Computed values

Compound & Symmetry & Case & Method & Remark & Result \\
\hline
Cu & Fm-3m & interstitial N next to a vacancy of Cu & LAK + defect scattering theory & - & residual resistivity in the dilute limit 10.1 μΩ cm per at.% \\
bare β-Si3N4(0001) & - & C atom (bonded to H, 2 C and Ru; one of 7 alike) of intact adsorbed RuCp2, coverage 0.67 per nm² & PBEsol ΔSCF on r2SCAN+rVV10 geometries & its lab check passed, but had no case like this; the surface is metastable, as it has a lower form; partly dissociated, with a bond stretched by over 18% & core-level C 1s binding energy (from the vacuum level of the adsorbate-free surface, calibrated to one measured line) 290.88 eV \\
otherwise hydrogen-covered, 2×1-reconstructed (001) surface of silicon & - & reaction F* + H* → HF(g) (recombinative desorption) at facing atoms of two dimer rows (Si-F and Ge-H), 2.36 nm² surface cell & HSE06-D3(BJ)//r2SCAN+rVV10 & a state with two lone dangling bonds may have a lower, spin-polarized form; its k-points omit Γ, so the gap may be too wide & theoretical gap of the thin slab with its surface states (after the step, with any gaseous product gone) 1.39 eV; highest occupied level of the slab (after the step, with any gaseous product gone, relative to vacuum) -5.30 eV; lowest unoccupied level of the slab (after the step, with any gaseous product gone, relative to vacuum) -3.91 eV \\
InAl3P4 & P-43m & Si on In's site, an ordered alloy & DD-RSH-CAM & this charge state isn't settled & distance from the Si atom to its nearest neighbour, P (charge +1) 2.29 Å; displacement of the Si atom from the lattice site (charge +1) 0.01 Å; distance from the Si atom to its nearest neighbour, P (charge 0) 2.29 Å; displacement of the Si atom from the lattice site (charge 0) 0.04 Å \\
gas-phase dissociative ionization e⁻ + Ni(CO)2(NCMe) → Ni(CO)(NCMe) + CO⁺ + 2 e⁻ & - & NCMe: acetonitrile & ωB97M-V//ωB97X-D3(BJ) & not checked against measurements & thermochemical threshold energy at 0 K 15.33 eV \\
aqueous cleavage of the Ti-N bond of Ti(NH2)3-NHTi(NH2)3 (a cluster model of a nitrogen-rich nitride of Ti) by water & - & 3 extra explicit H2O, pure water, hydrolysis reaction & r2SCAN-D4/SMD//B3LYP-D4 & this method missed its lab check; includes the metal's uptake of water; the metal may hold too few waters; forms with a further bridge, which can be much lower, were left out & Gibbs energy of the reactant complex relative to the separated reactants (25 °C) -390.2 kJ/mol; Gibbs energy of the transition state relative to the separated reactants (Ti-N breaks, 25 °C) -368.2 kJ/mol \\
Au & Fm-3m & C migration by the interstitial mechanism, path: the lowest for long-range travel & RPBE & - & migration barrier 0.52 eV \\
H$_{3}$PO$_{4}$ attack on a SiF$_{3}$-OSi(OH)$_{3}$ cluster representing SiO$_{2}$ with Si–O bond rupture in aqueous medium & - & 1 extra explicit H2O, etchant concentration 1 mol/L, stepwise via adduct & ωB97M-V/C-PCM//B3LYP-D4 & this method missed its lab check & Gibbs energy of the reactant complex relative to the separated reactants (25 °C) 14.2 kJ/mol; Gibbs energy of the first intermediate relative to the separated reactants (adduct, 25 °C) 2.7 kJ/mol; Gibbs energy of the second transition state relative to the separated reactants (Si-O forms, 25 °C) 27.7 kJ/mol; Gibbs energy of the second intermediate relative to the separated reactants (adduct, 25 °C) 21.1 kJ/mol; Gibbs energy of the third intermediate relative to the separated reactants (adduct, 25 °C) 38.6 kJ/mol; Gibbs energy of the fourth transition state relative to the separated reactants (Si-O breaks, 25 °C) 47.3 kJ/mol \\
α-quartz silica & - & germanium–gallium complex ($\mathrm{Ge_{Si}}$–$\mathrm{Ga_{Si}}$), charge +1, spin 1, about C1 symmetry, nucleus: Ga with 4 O at 1.73 to 1.95 Å, part of the defect, 1.95 Å from the atom with the most spin & DFT-HSE06 & - & quadrupole coupling eQVzz/h of ⁶⁹Ga -59.9 MHz; field-gradient asymmetry η 0.67; net spin on the atom (in its Voronoi cell) -0.013 electrons; net s spin on the atom (in its PAW sphere) -0.009 electrons; net p spin on the atom (in its PAW sphere) -0.019 electrons; net d spin on the atom (in its PAW sphere) 0.007 electrons \\
GaAs (space group F-43m) doped with 3.4×10²⁰ cm⁻³ Hf occupying 1.56% of the Ga sublattice & - & periodically doped with neutral impurities, r2SCAN cell parameters from before doping, excluding SOC & TASK on r2SCAN geometries & not checked against measurements & mean energy of the minority-spin Hf d level in the conduction band (above the valence band edge) 2.48 eV; bottom of the minority-spin Hf d level in the conduction band (above the valence band edge) 2.27 eV; top of the minority-spin Hf d level in the conduction band (above the valence band edge) 2.64 eV; filling of the minority-spin Hf d level in the conduction band 0.0 %; share on Hf of the minority-spin Hf d level in the conduction band 38 % \\
GaP (space group F-43m) doped with 3.9×10²⁰ cm⁻³ Cd occupying 1.56% of the Ga sublattice & - & periodically doped with neutral impurities, r2SCAN cell parameters from before doping, excluding SOC & LAK on r2SCAN geometries & not checked against measurements & shift of the valence band edge on doping (aligned at the host's cores) 0.097 eV; spectral weight kept by the valence band edge 86 %; share of the valence band edge on Cd 3.4 %; shift of the conduction band edge on doping (aligned at the host's cores) 0.031 eV; spectral weight kept by the conduction band edge 98 %; share of the conduction band edge on Cd 0.4 % \\
tetragonal (P42/nmc) ZrO$_{2}$:La with La at a cation-site fraction of 6.25% and compensating V_O at an O-site fraction of 1.56% & - & epitaxial constraint: polar phase (111), biaxial strain +2%, orientation of lowest energy for this phase, 1 SQS, Zr$_{30}$La$_{2}$O$_{63}$ & DFT-PBEsol & the same calculation in r2SCAN+rVV10 missed its lab check; the tetragonal cell is distorted, and is tetragonal only on average & energy relative to the polar Pca21 film -7.9 meV per formula unit \\
single Ar atom inserted into amorphous MoN & - & in one cell, at the highest saddle of the easiest endless path, with nearby atoms Mo 2.30, N 2.39, N 2.42, Mo 2.50, N 2.51 Å away, without zero-point energy & DFT-r2SCAN & not checked against measurements; the glass itself settled at a site, which makes this unsure; a saddle's energy may be too low, if the glass itself settled; a most stable site has a host atom moved to another place, and a lower one may have been missed; for H in metallic glasses such barriers are mostly above the measured ones; a learned potential made the glass & activation energy of diffusion 5.06 eV \\
single Al adatom at a B-type step on Al(111) with Cu in every other edge site & - & - & transition-state theory on RPBE with r2SCAN+rVV10's prefactor & the same calculation in r2SCAN+rVV10 missed its lab check on barriers; the added element's arrangement is assumed & rate per path of hopping along the step's foot (25 °C) 1.3e+06 s⁻¹; rate per path of hopping along the step's foot (100 °C) 2.6e+07 s⁻¹; rate per path of hopping along the step's foot (250 °C) 7.7e+08 s⁻¹; rate per path of hopping along the step's foot (400 °C) 5.1e+09 s⁻¹ \\
cubic yttrium oxide & - & copper-for-yttrium substitution, 6-coordinate Y site, mean Y–O bond length 2.28 Å, spin-only moments 2 μB (charge 0) and 1 μB (charge -1), charge 0 in a higher-lying local minimum & DD-r2SCAN & - & transition level above valence band (0/-1) 1.95 eV; transition level below conduction band (0/-1) 4.87 eV \\
reactant complex of the gas-phase protolysis TaH2(CH3O)Cp2 + CH3OH → TaH(CH3O)2Cp2 + H2 & - & in the singlet electronic state & PBE0-D3(BJ)//ωB97X-D3(BJ) & not checked against measurements & enthalpy at 298 K relative to the separated reactants -45.5 kJ/mol \\